Simulation summary

VReTe$_4$, ultrathin sheet by PBEsol -> CBM depth below vacuum 4.05 eV
SnO, sheet by LDA -> CBM depth below vacuum 2.81 eV
SnSb$_2$Te$_4$, ultrathin sheet, in-plane ε$_{xx}$ = ε$_{yy}$ = -1% by PBEsol -> CBM depth below vacuum 4.12 eV
SnI$_2$ (tin(II) iodide), ultrathin sheet by vdW-DF-cx -> CBM depth below vacuum 3.46 eV
GeSe (germanium selenide), ultrathin sheet, uniaxially strained by +0.75% along a shortest lattice vector by revTPSS -> CBM depth below vacuum 3.35 eV
TiSnF$_8$, ultrathin sheet, in-plane ε$_{xx}$ = ε$_{yy}$ = -2% by optB86b-vdW -> CBM depth below vacuum 6.92 eV
AuHO2, sheet by PW91 (remark: doubtful) -> CBM depth below vacuum 5.37 eV
Sc$_2$Te$_3$ (scandium(III) telluride), ultrathin sheet by LDA -> CBM depth below vacuum 5.02 eV
GeBi$_2$SeTe$_3$, ultrathin sheet by HSE06 (remark: doubtful) -> CBM depth below vacuum 5.04 eV
WTe$_2$ (tungsten ditelluride), ultrathin sheet by LDA -> CBM depth below vacuum 3.73 eV
InI, sheet by PBE -> CBM depth below vacuum 2.75 eV
MoSeTe, ultrathin sheet by PBEsol (remark: doubtful) -> CBM depth below vacuum 3.43 eV
PtSSe, ultrathin sheet, in-plane ε$_{xx}$ = ε$_{yy}$ = -0.8% by rev-vdW-DF2 (remark: doubtful) -> CBM depth below vacuum 4.19 eV
BiSb$_3$Se$_6$, ultrathin sheet, in-plane ε$_{xx}$ = ε$_{yy}$ = +2.25% by PBEsol -> CBM depth below vacuum 5.29 eV
MoSSe, ultrathin sheet, uniaxial strain of +1.6% in the sheet plane, transverse to the shortest primitive vector, no Poisson relaxation by LDA (remark: doubtful) -> CBM depth below vacuum 4.60 eV
GeSb$_2$STe$_3$, ultrathin sheet, uniaxially strained by +1.6% along a shortest lattice vector by r2SCAN (remark: doubtful) -> CBM depth below vacuum 4.21 eV
Ge$_2$SSe, ultrathin sheet, in-plane ε$_{xx}$ = ε$_{yy}$ = +2.4% by revPBE (remark: doubtful: it relaxed to a cell whose proportions differ from the given one's by over 8%) -> CBM depth below vacuum 3.25 eV
YLuCl$_6$, ultrathin sheet, in-plane ε$_{xx}$ = ε$_{yy}$ = +0.75% by r2SCAN -> CBM depth below vacuum 3.01 eV
Ba3SnO4, sheet by LAK (remark: doubtful) -> CBM depth below vacuum 3.28 eV
Zr$_2$Se$_3$S, ultrathin sheet, in-plane ε$_{xx}$ = ε$_{yy}$ = +3% by PBE0@PBE (remark: doubtful) -> CBM depth below vacuum 4.37 eV
Mo2S3Se, sheet by rSCAN (remark: doubtful) -> CBM depth below vacuum 4.59 eV
ZrPtS$_2$Se$_2$, ultrathin sheet by PBEsol -> CBM depth below vacuum 5.00 eV
InGaSe$_2$, ultrathin sheet by LDA (remark: doubtful) -> CBM depth below vacuum 4.52 eV
Mo$_2$SSe$_3$, ultrathin sheet, in-plane ε$_{xx}$ = ε$_{yy}$ = +1.5% by PBEsol (remark: doubtful) -> CBM depth below vacuum 3.93 eV